| compound | space group | theory | bulk modulus B [GPa] |
|---|---|---|---|
| orthorhombic Ca3GeS | Imma, orthorhombic | r2SCAN | 41 |
| monoclinic Cd2Hg3Se2Te3 | Cm, monoclinic | Stillinger-Weber (force field) | 46 |